## K2Sn3O7 (Pnma, no. 62)
r²SCAN results
calculated VBM–CBM gap: 2.51 eV

## TaMo3 (Pm-3n), (100) surface
r²SCAN results
γ_surf: 2.91 J m-2